Computed values

rhombohedral lithium metaniobate (R3c, no. 161), interstitial fluorine atom, using elemental reference phases for the atomic chemical potentials by r²SCAN with HSE06 band edges (remark: a lower state may be missing; not checked against measurements) -> formation energy for EF in the middle of the band gap -0.35 eV, equilibrium charge state for a mid-gap Fermi level -1 e